Compound & Method & Remark & 0 K thermochemical threshold energy [eV] \\
\hline
gas-phase dissociative electron attachment e⁻ + GaH2(OSiMe3) → GaH2 + OSiMe3⁻ & r2SCAN-D4//ωB97X-D3(BJ) & not checked against measurements & 1.78 \\
the gas-phase dissociative ionization e⁻ + RuMeF2 → RuMeF⁺ + F + 2 e⁻ & ωB97M-V//ωB97X-D3(BJ) & not checked against measurements & 13.09 \\